Simulation summary

compound	space group	system	method	remark	result
In2O3	-	Ti migration by the vacancy mechanism, bixbyite, on In's site, paired with a vacancy of In, charge -2	RPA+ on r2SCAN's orbitals	The lowest form's or the saddle's largest moves, in the smaller cell and then in HSE06, add up to over 0.8 Å, so HSE06's value is less sure; this method missed its lab check	migration energy barrier for 3D percolation 2.66 eV
bixbyite O3Y2	-	Li hopping between interstitial positions, charge state +1	RPA+ on HSE06's orbitals	this method missed its lab check	migration energy barrier for 3D percolation 0.81 eV
α-quartz GeO2	-	B hopping between interstitial positions, charge state +1	r²SCAN	this method missed its lab check	migration energy barrier for 3D percolation 2.80 eV
bulk 2H-Se2W	P63/mmc	Ge hopping between interstitial positions, charge state +2	r²SCAN	r2SCAN's barrier changed by -0.14 eV from the smaller supercell to the larger, so it may not be converged in the cell's size	barrier to migration along the (0 0 1) plane 1.12 eV; upper limit on E_mig for 3D diffusion 3.85 eV
corundum Al2O3	-	Ni hopping between interstitial positions, charge state +2, unpaired electrons: 2	r²SCAN	By the program's test, r2SCAN's top is a crossing of two electronic states, and not a smooth saddle; this method missed its lab check	migration energy barrier for 3D percolation 3.44 eV
ordered Cd0.5Zn0.5Se	P-4m2	Zn vacancy diffusion, ion charge: 2, path: the easiest	HSE06 on a learned potential's paths	-	migration energy barrier 1.33 eV
BN	-	Ti migration by the interstitial mechanism, zinc-blende, charge +2	HSE06	this method missed its lab check	migration energy barrier for 3D percolation 1.06 eV
MgCd3Te4	P-43m	Te migration by the interstitial mechanism, path: the easiest	r2SCAN+rVV10 on a learned potential's paths	-	migration energy barrier 0.13 eV
bulk 2H-MoS2	P63/mmc	Ar hopping between interstitial positions, charge state 0	r²SCAN	r2SCAN's barrier changed by -0.35 eV from the smaller supercell to the larger, so it may not be converged in the cell's size	barrier to migration along the (0 0 1) plane 1.41 eV
cubic Sc2O3	Ia-3	Sc migration by the vacancy mechanism, charge: 3, path: the easiest	r2SCAN on a learned potential's paths	-	migration energy barrier 2.30 eV
anatase O2Ti	I41/amd	Be hopping between interstitial positions, charge state +2	HSE06	-	migration energy (Em) for three-dimensional transport 1.23 eV
NiRh4	I4/m	Rh migration by the vacancy mechanism, path: the easiest	r2SCAN on a learned potential's paths	-	migration energy barrier 1.47 eV